[r²SCAN] ZB indium arsenide, lanthanum on the indium site, neutral charge state (remark: the host's gap nearly or wholly closes in this functional): on-site force constant of La (in any direction) = 8.0 eV/Å²